| Crystal | Space group | System | Functional | Remark | Result |
|---|---|---|---|---|---|
| bare 4H polytype SiC(11-20) | - | etch step CCl4(g) → CCl3 (on 1 Si) + Cl (on 1 Si), where the CCl3 is held only through its Cl, with no bond from its C to the surface (CCl4 breaking its C-Cl bond), 1.07 nm² cell | HSE06-D3(BJ)//r2SCAN+rVV10 | not checked against measurements | adsorption energy before reaction (negative if bound) -0.93 eV |
| H-covered Si(001)-2×1 | - | band of the Si-B stretch of BH2 bonded to two Si (mixed with the wag of BH2 bonded to two Si; the higher in wavenumber of 2 such; one mode per cell) at the reacting site after the step BH3(g) + H* → BH2* + H2(g) (at a surface Si atom), 2.4 nm² cell | r2SCAN+rVV10 | other bonds also changed, which the equation doesn't show; the product may have lower forms | harmonic wavenumber 674 cm-1; harmonic wavenumber with D in place of H 555 cm-1 |
| sapphire (alumina) | - | Cl_{O}–O_{i}, charge 0, spin 1/2, about C1 symmetry, nucleus: Al with 7 O at 1.87 to 2.18 Å, 1.95 Å from the atom with the most spin | PBEsol on HSE06 geometries | this charge is never the stable one | quadrupole coupling eQVzz/h of ²⁷Al 2.69 MHz; net spin on the atom (in its Voronoi cell) -0.004 electrons |
| amorphous SiO2 surface with 4.1 OH groups per square nanometer | - | reaction O-H* + O-Ge(OH)3* → (O)2Ge(OH)2* + H2O (condensation; following O-H* + GeCl4 → O-GeCl3* + HCl and then O-GeCl3* + H2O → O-GeCl2(OH)* + HCl and then O-GeCl2(OH)* + H2O → O-GeCl(OH)2* + HCl and then O-GeCl(OH)2* + H2O → O-Ge(OH)3* + HCl; the grafted Ge is bonded to one O of the surface), 1.45 nm² cell | HSE06-D3(BJ)//r2SCAN+rVV10 | not checked against measurements; one patch of a glass that a learned potential made | reaction energy (to the separated products) 0.28 eV |
| S at the (21-31) twin boundary in hcp Ru | - | one solute atom per 0.93 nm² | DFT-PBEsol | only its sign in r2SCAN was checked against measurements | Rice-Wang change in the work of separation per solute atom (negative if embrittling) (solute at its most stable site on either fracture surface) -2.36 eV |
| near-interface N_O in an a-Al2O3/a-InGaZnO4 stack | - | 1.8 Å into the amorphous InGaZnO4 from interface 2, at a site bonded to 2 In + 2 Zn | TASK | one site in one model; includes a wider rearrangement of the stack; not converged with the cell's size; the same calculation in HSE06 missed its lab check | effective correlation energy U (charge +1) -0.32 eV |
| indium arsenide (InAs) | - | Mn_{In}, charge -1, 5 unpaired electrons, no free-carrier scattering | HSE06 (partly with r2SCAN force constants) + T-matrix and Boltzmann transport | the same calculation in r2SCAN missed its lab check on dopants that give free carriers; the defect's scattering is probably a little low; leaves out scattering by the defect's spin or reorientation; the change in the bonds probably reaches beyond the atoms calculated | threshold defect concentration (lowering the lattice thermal conductivity at 300 K by 10%) 2.9e+19 cm⁻³; threshold defect concentration (lowering the lattice thermal conductivity at 300 K by 50%) 4.6e+20 cm⁻³ |
| the reaction N2O* → NO* + N* on Rh(111) precovered with 9.9 O per nm² | - | 1.01 nm² cell | harmonic transition-state theory on rev-vdW-DF2 | this method missed its lab check on clean surfaces' barriers; the barrier may be far too high, as the path may not begin at the reactant's lowest pose; the layer rearranges into a higher form than its reference, and a lower one may exist; the search may have missed a lower arrangement of the layer; the saddle is mainly another motion than the bond's breaking | log10 of the forward rate constant in s⁻¹ (200 °C) -4.4; log10 of the forward rate constant in s⁻¹ (300 °C) -1.8; log10 of the forward rate constant in s⁻¹ (400 °C) 0.1; log10 of the reaction probability per collision from the gas (300 °C, if the layer doesn't block it) -14.2 |
| aluminum nitride (AlN) | - | Ca_{Al}–Mg_{Al}, charge 0, spin 1, about Cs symmetry, nucleus: Al with 4 N at 1.87 to 1.88 Å, 4.86 Å from the atom with the most spin, mean of 2 alike | DD-PBE0 on HSE06 geometries | the ground state is unsure | quadrupole coupling eQVzz/h of ²⁷Al 4.28 MHz; net spin on the atom (in its Voronoi cell) -0.002 electrons |
| amorphous indium zinc oxide with an atomic In:Zn ratio of 1:5 | - | O atom (bonded to 1 In and 3 Zn; 3.51 Å from the defect) at an O vacancy (charge +2; the missing O was bonded to 4 Zn; nearest metals Zn at 2.1 Å, Zn at 2.4 Å, Zn at 2.5 Å, Zn at 3.1 Å and Zn at 3.2 Å) | DFT (r2SCAN) | such values missed their lab check; a learned potential made the glass; includes a lasting rearrangement of the glass | quadrupole coupling C_Q of ¹⁷O -2.11 MHz; field-gradient asymmetry η 0.40 |
| fifth transition state in the aqueous cleavage of the Si-N bond of Si(NH2)F2-NHSiH3 (a cluster model of silicon nitride) by F⁻ with NH4⁺ | - | 3 further explicit waters, etchant at 1 mol/L, its parts already together, associative path; at this point: Si-N breaks | B3LYP-D4/C-PCM | - | Si-N distance (bond to the leaving group) 2.972 Å; magnitude of the imaginary frequency 74 cm-1 |
| RuSi | Pm-3m | interstitial Br, under 1 bar of Br2, if no compound forms | RPBE on rescaled r2SCAN geometries | not checked against measurements; the small cell strains the interstitial, raising its energy | log10 of the solubility in Br atoms per host atom (100 °C) -143.5; log10 of the solubility in Br atoms per host atom (400 °C) -81.1; log10 of the solubility in Br atoms per host atom (800 °C) -52.2 |
| aqueous cleavage of the Sn-O bond of Sn(CH3)(OH)2-OSn(OH)2CH3 (a cluster model of a tin-oxo resist) by two HF | - | 3 further explicit waters, etchant at 1 mol/L, its parts already together, a path on which the metal first binds the new group | ωB97M-V/C-PCM//B3LYP-D4 | this method missed its lab check; includes the metal's uptake of water; the metal may hold too few waters; forms with a further bridge, which can be much lower, were left out | Gibbs energy of the first transition state relative to the separated reactants (Sn-F forms and H transfer, 25 °C) -23.3 kJ/mol; Gibbs energy of the first intermediate relative to the separated reactants (with the bond whole and a new group other than water on the metal, 25 °C) -77.0 kJ/mol; Gibbs energy of the second transition state relative to the separated reactants (Sn-F forms and H transfer, 25 °C) -65.7 kJ/mol; Gibbs energy of the second intermediate relative to the separated reactants (with the bond whole and a new group other than water on the metal, 25 °C) -105.4 kJ/mol; Gibbs energy of the third transition state relative to the separated reactants (Sn-O breaks, 25 °C) -61.5 kJ/mol |
| the aqueous cleavage of the Si-Ge bond of SiH3-GeH3 (a cluster model of SiGe) by F⁻ with NH4⁺ | - | 3 further explicit waters, etchant at 1 mol/L, its parts already together, associative path | ωB97M-V/C-PCM//B3LYP-D4 | this method missed its lab check; the change with temperature is unreliable; ωB97M-V's barriers for Ge and SiGe are far above those from measured etch rates | log10 of the Eyring rate per bond in s⁻¹ (80 °C, 1 mol/L of preassociated etchant) 1.6 |
| SiH2(NHtBu)2 adsorbed on bare Pt(111) | - | coverage 0.60 per nm², reacted: split into SiC8H20N2 (on Pt) and 2 × H (on Pt), 2 Si-H bonds opened | vdW-DF2 | the same calculation in r2SCAN+rVV10 missed its lab check; other products may be lower | reactive adsorption energy from the gas (negative if exothermic) -2.61 eV |
| the gas-phase protolysis MoH3Cl + H2 → MoH4 + HCl | - | - | transition-state theory with Eckart tunneling on ωB97M-V//ωB97X-D3(BJ) | this method missed its lab check on rates | log10 of the reaction probability per collision (100 °C, high-pressure limit) -21.0; log10 of the reaction probability per collision (200 °C, high-pressure limit) -16.9; log10 of the reaction probability per collision (300 °C, high-pressure limit) -14.2; log10 of the reaction probability per collision (400 °C, high-pressure limit) -12.3 |
| Mo(110)-(2×1) with 0.5 ML of O in threefold hollow sites | - | surface Mo atom (bonded to O and 10 Mo, and to O of the adsorbate; 1.1 Å below the adsorbate-free surface's top heavy atom; one of 2 alike) beside intact adsorbed Si(OEt)4, coverage 0.89 per nm² | RPBE ΔSCF on r2SCAN+rVV10 geometries | its lab check passed, but had no case like this; at best metastable, as a reacted form is lower | core-level Mo 3d5/2 binding energy (from the Fermi level, calibrated to one measured line) 228.06 eV; core-level Mo 3d5/2 binding-energy shift (relative to the substrate's own line) 0.16 eV |
| cadmium telluride (CdTe) | - | Na_{Cd}–V_{Cd}, in its lowest form at each charge | hybrid DFT (HSE06) | not checked against measurements | change in formation energy at a hydrostatic volume change of -1.5% (charge -1, Fermi level at the valence band top) -73 meV; change in formation energy at a hydrostatic volume change of +1.5% (charge -1, Fermi level at the valence band top) 45 meV; change in formation energy at -2% biaxial strain in the (001) plane in the most favourable orientation (charge -1, Fermi level at the valence band top) -276 meV; change in formation energy at +2% biaxial strain in the (001) plane in the most favourable orientation (charge -1, Fermi level at the valence band top) -127 meV; change in formation energy at -1% strain under uniaxial stress along [110] in the most favourable orientation (charge -1, Fermi level at the valence band top) -121 meV; change in formation energy at +1% strain under uniaxial stress along [110] in the most favourable orientation (charge -1, Fermi level at the valence band top) -32 meV |
| beta-gallium oxide | - | Na_{Ga}, on the Ga site with 6 O neighbours at a mean 2.00 Å, net spin 2 μB at charge +2 and 1 μB at charge +1 | HISS + one-dimensional multiphonon theory with HSE06 coupling | the host also self-traps holes; the repulsion is overstated; such values missed their lab check badly, and real capture can be far faster | direct multiphonon capture cross-section at 300 K (hole capture at charge +1) 4.4e-20 cm² |
| gaseous ZnCl2(AsH3) | - | name: (arsine)dichlorozinc | G0W0@ωB97X-D3(BJ)//ωB97X-D3(BJ) | not checked against measurements | binding energy of occupied level 2 (counted from the highest, with levels of like energy grouped) 11.0 eV; binding energy of occupied level 3 (counted from the highest, with levels of like energy grouped) 11.4 eV; binding energy of occupied level 4 (counted from the highest, with levels of like energy grouped) 12.0 eV; binding energy of occupied level 5 (counted from the highest, with levels of like energy grouped) 13.8 eV; binding energy of occupied level 6 (counted from the highest, with levels of like energy grouped) 14.8 eV; binding energy of occupied level 7 (counted from the highest, with levels of like energy grouped) 17.8 eV |
| cubic zinc-blende AlN with 8.33% of the cations substituted by Li and 16.7% by Si | - | stress-free, one quasi-random Al36Si8Li4N48 cell | r2SCAN+rVV10 | - | mean Bader charge of Al 2.49 e; mean Bader charge of Li 0.87 e; mean Bader charge of Si 3.14 e; mean Bader charge of N -2.46 e |
| monoclinic HfO2 | P21/c | Ti on Hf's site next to interstitial H, net spin 0 μB at charge -1 and 1 μB at charge -2, in a metastable form at charge -1 | HISS | one charge is never the lowest (negative U); the pair isn't bound at some charges; such values missed their lab check | emission width at 0 K (electron capture at charge -1) 0.63 eV |
| reaction [Ti(H2O)6]³⁺ + HPO4²⁻ ⇌ [Ti(H2PO4)(OH)(H2O)4]⁺ + H2O in aqueous solution | - | ligand, in any protonation state: phosphate | r2SCAN-D4/SMD//B3LYP-D4 with no outer waters | the same calculation in ωB97M-V/SMD missed its lab check; the method's mean absolute error on like measurements is 10.1 log units | log10 of the binding constant at 25 °C 27.2 |
| gas-phase dissociative electron attachment e⁻ + Ti(SiH3)(NMe2)3 → Ti(SiH3)(NMe2)2 + NMe2⁻ | - | - | r2SCAN-D4//ωB97X-D3(BJ) | not checked against measurements | thermochemical threshold energy at 0 K 3.16 eV |